* rubidium thioarsenate in I4̄3m, #217: DFT (LDA) harmonic average of the effective mass of holes over crystal directions 1.624 mₑ